Sc2SrRa2O6 in I4/mmm was studied in DFT (r2SCAN), where its Sc-site Vzz equals 5.64 ×10²¹ V/m², its scandium electric field gradient (EFG) asymmetry parameter equals 0.00, its magnitude of CQ(Sc) equals 30.0 MHz and its highest Sc NQR frequency equals 6.43 MHz.
Within DFT (r2SCAN), KAg3MnC6N6 in P312 is found to have a B/G of 3.24, a longitudinal acoustic velocity of 3.58 km/s, a transverse speed of sound of 1.68 km/s, an average sound velocity of 1.89 km/s, a Debye characteristic temperature of 210 K and a κph,min of 0.54 W/(m K).
La2H3P3O9 in Pnma was studied in DFT (r2SCAN), where its dNN(H–P) equals 1.39 Å, its dNN(P–O) equals 1.51 Å and its dNN(La–O) equals 2.43 Å.
TaPdPt4 in C2/m was studied in DFT (r2SCAN), where its reflectivity for light of wavelength 450 nm equals 59 %, its reflectivity for light of wavelength 550 nm equals 58 %, its reflectivity for light of wavelength 633 nm equals 59 % and its reflectivity for light of wavelength 650 nm equals 59 %.
Within DFT (r2SCAN), Ni5Sc4Y in P4/mmm is found to have a ratio of absorption cross-section to particle volume for a small sphere suspended in water at wavelengths of 400 to 700 nm of 21 μm²/μm³ and a ratio of absorption cross-section to particle volume for a small sphere suspended in water at wavelengths of 700 to 1350 nm of 8.3 μm²/μm³.
C10H14Cl2MnN2O2 in P-1 was studied in r²SCAN+rVV10, where its Néel temperature equals 3.6 K, its T_MFA equals 7.0 K, its Curie–Weiss temperature equals -7.6 K, its magnon bandwidth equals 0.75 meV, its maximum spin wave speed c_max equals 0.57 km/s and its magnon velocity (minimum) equals 0.08 km/s.
Cd2LiRb3H8 in P-3m1 was studied in DFT (r2SCAN), where its Rb 4p orbital occupancy per atom equals 6.0, its occupied Rb 4p band center relative to the valence band maximum equals -9.96 eV, its Cd 4d orbital occupancy per atom equals 10, its occupied Cd 4d band center relative to the valence band maximum equals -6.86 eV, its H 1s orbital occupancy per atom equals 1.6 and its occupied H 1s band center relative to the valence band maximum equals -1.23 eV.
Al3Ga6Co2Ba in P6/mmm was studied in DFT (r2SCAN), where its elastic modulus c11 equals 166 GPa, its elastic modulus c12 equals 54.1 GPa, its elastic modulus c13 equals 42.2 GPa, its elastic modulus c33 equals 174 GPa and its elastic modulus c44 equals 73.8 GPa.
TiTmGe in P4/nmm was studied in DFT (r2SCAN), where its unscreened Drude ħω_p equals 2.82 eV, its unscreened plasma energy (minimum over polarisation directions) equals 1.60 eV, its lowest plasmon excitation energy equals 16.02 eV, its solar absorptance of an opaque sample equals 52 %, its visible light transmittance of a 10 nm film equals 24 % and its hyperbolic bandwidth equals 0.00 eV.
Within DFT (r2SCAN), SnMgBa2 in Fm-3m is found to have a volume per atom of 39.0 Å³/atom.
Within DFT (r2SCAN), CsV2O13I3 in Ima2 is found to have an a-axis electron effective mass of 4.7 mₑ, an electron effective mass along [010] of 8.0 mₑ and an electron effective mass along the c axis of 14 mₑ.
IrFe2Nb in P4/mmm was studied in DFT (r2SCAN), where its imaginary part of the interband dielectric function at 3 eV equals 22 and its imaginary part of the interband dielectric function at 5 eV equals 9.6.
Within r²SCAN+U, V4O7F5 in P1 is found to have a volume per atom of 12.5 Å³/atom.
Within r²SCAN+rVV10 shifted to the HSE06 gap, K2RbCsOBr2 in I4mm is found to have a refractive index in the long-wavelength limit of 1.65, a high-frequency dielectric constant of 2.73, a refractive index n (λ = 589 nm) of 1.70, a birefringence in the long-wavelength limit of 0.077, an optical anisotropy Δn (589 nm) of 0.106 and an optical absorption edge at 1 μm⁻¹ (direct transitions only) of 2.58 eV.
Bi6VO8(PO4)2 in C2 was studied in r²SCAN+U, where its elastic modulus c46 equals -0.1 GPa.
Bi4Pd4Ba3 in Immm was studied in r²SCAN+rVV10, where its ωp equals 2.93 eV, its root mean square (RMS) electron velocity on the Fermi surface equals 4.61 ×10⁵ m/s, its product of electrical resistivity ρ and carrier mean free path λ equals 27.6 ×10⁻¹⁶ Ω m², its lowest plasma frequency ωp equals 1.89 eV, its largest intraband plasma frequency equals 3.53 eV and its ρ0λ along the best axis equals 20.3 ×10⁻¹⁶ Ω m².